Computed values

DFT (r2SCAN) gives Ge2 La1 Pd5 (C2/m) a near-Fermi-level density of states (DOS, window half-width ≈ 0.4 eV) of 0.466 states/eV per atom.